First-principles data

## YCuGa [C2/m, no. 12]
r²SCAN results
volume: 18.8 Å³/atom